Computed values

the aqueous half-reaction [Cu(H2P2O7)(H2O)5] + e⁻ ⇌ [Cu(H2P2O7)(H2O)2]⁻ + 3 H2O, ligand, in any protonation state: pyrophosphate by r2SCAN-D4/SMD//B3LYP-D4 with no outer waters and a literature proton hydration energy (remark: the same calculation in ωB97M-V/SMD missed its lab check; the method's mean absolute error on like measurements is 0.26 V) => standard reduction potential vs SHE 0.05 V
aqueous half-reaction [TiF(OH)3(H2O)2] + H⁺ + e⁻ ⇌ [TiF(OH)2(H2O)3] by r2SCAN-D4/SMD//B3LYP-D4 with 12 explicit outer waters (remark: the method's mean absolute error on like measurements is 0.30 V) => standard reduction potential vs SHE -0.68 V
aqueous half-reaction [VOF(H2O)4]⁺ + e⁻ ⇌ [VF(OH)2(H2O)3] by ωB97M-V/SMD//B3LYP-D4 with 12 explicit outer waters (remark: the method's mean absolute error on like measurements is 0.19 V) => standard reduction potential vs SHE 0.34 V
aqueous reduction half-cell reaction [GeCl2(OH)2(H2O)] + 2 H⁺ + 2 e⁻ ⇌ [GeCl2(H2O)] + 2 H2O by ωB97M-V/SMD//B3LYP-D4 with 12 explicit outer waters plus a DLPNO-CCSD(T) correction found without them (remark: the method's mean absolute error on like measurements is 0.08 V) => standard reduction potential vs SHE 0.01 V
the aqueous half-reaction [WO2F2(OH)(H2O)]⁻ + H⁺ + e⁻ ⇌ [WOF2(OH)2]⁻ + H2O by r2SCAN-D4/SMD//B3LYP-D4 with no outer waters (remark: the same calculation in ωB97M-V/SMD missed its lab check; the method's mean absolute error on like measurements is 0.26 V) => standard reduction potential vs SHE -0.84 V
one-electron reduction of aqueous [Ni(HO2)(H2O)5]²⁺ to [Ni(HO2)(H2O)5]⁺, ligand, in any protonation state: peroxide by LC-ωPBE-D3(BJ)/SMD//B3LYP-D4 with no outer waters and a literature proton hydration energy (remark: the same calculation in ωB97M-V/SMD missed its lab check; the method's mean absolute error on like measurements is 0.44 V; a ligand is largely a radical, so the oxidation state is only formal) => standard reduction potential vs SHE 0.89 V
single-electron reduction of the [WO2F2(OH)(H2O)]⁻ anion to the [WOF2(OH)3]²⁻ dianion in aqueous solution by ωB97M-V/C-PCM//B3LYP-D4 with no outer waters and a literature proton hydration energy (remark: the same calculation in ωB97M-V/SMD missed its lab check) => standard reduction potential vs SHE -1.16 V
0/−1 couple [WO2F(OH)(H2O)2]/[WOF(OH)3]⁻ in water, with H2O released by ωB97M-V/C-PCM//B3LYP-D4 with no outer waters and a literature proton hydration energy (remark: the same calculation in ωB97M-V/SMD missed its lab check) => standard reduction potential vs SHE -0.40 V
aqueous redox couple [TeO2(OH)4]²⁻/[TeO3]²⁻, written as [TeO2(OH)4]²⁻ + 2 H⁺ + 2 e⁻ ⇌ [TeO3]²⁻ + 3 H2O by PBE0-D3(BJ)/SMD//B3LYP-D4 with 12 explicit outer waters (remark: the method's mean absolute error on like measurements is 0.19 V) => standard reduction potential vs SHE 1.04 V
the aqueous half-reaction [WOF2(OH)(H2O)2] + H⁺ + e⁻ ⇌ [WF2(OH)2(H2O)2] by PBE0-D3(BJ)/SMD//B3LYP-D4 with no outer waters (remark: the same calculation in ωB97M-V/SMD missed its lab check; the method's mean absolute error on like measurements is 0.38 V) => standard reduction potential vs SHE -0.78 V
aqueous half-reaction [Ce(NO3)(H2O)8]³⁺ + e⁻ ⇌ [Ce(NO3)(H2O)7]²⁺ + H2O, ligand, in any protonation state: nitrate by ωB97M-V/C-PCM//B3LYP-D4 with no outer waters and a literature proton hydration energy (remark: the same calculation in ωB97M-V/SMD missed its lab check) => standard reduction potential vs SHE 3.49 V
aqueous redox couple [TiF2(OH)3(H2O)]⁻/[TiF2(OH)2(H2O)2]⁻, written as [TiF2(OH)3(H2O)]⁻ + H⁺ + e⁻ ⇌ [TiF2(OH)2(H2O)2]⁻ by LC-ωPBE-D3(BJ)/SMD//B3LYP-D4 with no outer waters (remark: the same calculation in ωB97M-V/SMD missed its lab check; the method's mean absolute error on like measurements is 0.44 V) => standard reduction potential vs SHE -0.28 V
aqueous redox couple [PtCl2(OH)4]²⁻/[PtCl2(OH)2]²⁻, written as [PtCl2(OH)4]²⁻ + 2 H⁺ + 2 e⁻ ⇌ [PtCl2(OH)2]²⁻ + 2 H2O by r2SCAN-D4/SMD//B3LYP-D4 with 12 explicit outer waters (remark: the method's mean absolute error on like measurements is 0.30 V) => standard reduction potential vs SHE 0.73 V
aqueous redox couple [Sn(C6H4O2)(OH)4]²⁻/[Sn(C6H4O2)(OH)2]²⁻, written as [Sn(C6H4O2)(OH)4]²⁻ + 2 H⁺ + 2 e⁻ ⇌ [Sn(C6H4O2)(OH)2]²⁻ + 2 H2O, ligand, in any protonation state: catecholate by ωB97M-V/C-PCM//B3LYP-D4 with no outer waters (remark: the same calculation in ωB97M-V/SMD missed its lab check) => standard reduction potential vs SHE -0.16 V
aqueous half-reaction [Cu(NH3)(H2O)5]³⁺ + e⁻ ⇌ [Cu(NH3)(H2O)4]²⁺ + H2O by PBE0-D3(BJ)/SMD//B3LYP-D4 with 12 explicit outer waters (remark: the method's mean absolute error on like measurements is 0.19 V; a structure keeps a stray imaginary mode) => standard reduction potential vs SHE 2.74 V
aqueous half-reaction [WO2F2(H2O)2] + H⁺ + e⁻ ⇌ [WOF2(OH)(H2O)2] by PBE0-D3(BJ)/SMD//B3LYP-D4 with 12 explicit outer waters (remark: the method's mean absolute error on like measurements is 0.19 V) => standard reduction potential vs SHE -0.55 V